Simulation summary

| compound | case | functional | remark | result |
|---|---|---|---|---|
| freestanding polar orthorhombic (Pmn2_1) HfO2 (011) slab with 5 cation layers | indexed on a 3.4 × 5.1 × 3.8 Å cell, with 2 H2O taken up on each face per 43 Å² cell, faces named by its polarization as cut | r2SCAN+rVV10 | not checked against measurements; the film left that phase as it relaxed, and what it became depends on the search | effective coordination number in cation layer 1 (counted from the polarization's positive face) 6.5; effective coordination number in cation layer 2 (counted from the polarization's positive face) 6.7; effective coordination number in cation layer 3 (counted from the polarization's positive face) 6.7; effective coordination number in cation layer 4 (counted from the polarization's positive face) 6.7; effective coordination number in cation layer 5 (counted from the polarization's positive face) 6.5 |
| EI fragmentation IBr + e⁻ → Br⁺ + I + 2e⁻ in the gas phase | - | B2GP-PLYP-D3(BJ)//ωB97X-D3(BJ) | not checked against measurements | thermochemical threshold energy at 0 K 13.32 eV |
| Ti adatom on free-standing 1H-MoTe2 monolayer with a Mo monovacancy | at its deepest site | r2SCAN+rVV10 | - | distance from the sheet's mid-plane 0.00 Å; Bader charge of Ti 1.42 e; Hirshfeld moment of Ti 0.21 μB; net spin moment 2 μB; shortest Ti-Te distance 2.73 Å |
| Sn in place of one Mo atom in the top plane of the Mo(110) surface | - | r2SCAN+rVV10 on rescaled rev-vdW-DF2 geometries | the same calculation in rev-vdW-DF2 missed its lab check on pure metals | substitution energy (Sn taken from solid α-Sn, Mo returned to solid Mo) -1.81 eV; segregation energy (from the like site 4.4 Å deep, negative if this site is favored) -2.36 eV |
| amorphous Ta2O5 surface with an OH density of 4.7 nm⁻² | reaction [C2H5O]* + Hf(NMe2)4 → NMe2* + [C2H5O]Hf(NMe2)3 (Hf(NMe2)4 = tetrakis(dimethylamido)hafnium) at a full inhibitor layer of ethanol (bound by EtOH + OH* → C2H5O* + H2O; 4.7 per nm²), 1.27 nm² cell | HSE06-D3(BJ)//r2SCAN+rVV10 | not checked against measurements; in the adsorbed product the ligand only bridges to the surface; one patch of a glass that a learned potential made; the slab has a lower form | reaction energy (from the separated reactants to the adsorbed products) -1.29 eV |
| Rh3 adsorbed on CH3-terminated α-cristobalite SiO2(101) (4.9 Si-CH3/nm²) | lowest form found, unreacted with the surface | rev-vdW-DF2 | the same calculation in r2SCAN+rVV10 missed its lab check; an atom lies within the surface; rests on an intact structure that is metastable against reacting with the surface | binding energy per atom against isolated adatoms (positive if bound) 0.97 eV; energy to detach one atom as an isolated adatom 2.02 eV |
| ZrO2 (polar orthorhombic Pca2₁) doped with Ba on 3.12% of the cation sublattice and charge-balanced by vacancies on 1.56% of O sites | clamped to the polar phase's (001) plane at +2% biaxial strain, in its own lowest orientation, one quasi-random Zr31BaO63 cell | r2SCAN+rVV10 | - | effective coordination number of Ba 6.8; mean bond length of Ba 2.612 Å; effective coordination number of Zr 6.5; mean bond length of Zr 2.149 Å; effective coordination number of O 3.3; mean bond length of O 2.149 Å |
| the reaction Ta((CH3)3CN)(N(CH3)2)3(g) + 3 AlH3(N(CH3)3)(g) → Al3Ta(s) + (CH3)3CNH2(g) + 3 N(CH3)3(g) + 3 CH3NCH2(g) + 5 H2(g) | - | r2SCAN+rVV10//rev-vdW-DF2 | this method missed its lab check, putting depositions too far uphill | electronic reaction energy 3.16 eV; reaction free energy with each gas at 1 bar (200 °C) -2.35 eV; reaction free energy with each gas at 1 bar (300 °C) -3.39 eV; reaction free energy with each gas at 1 bar (400 °C) -4.43 eV |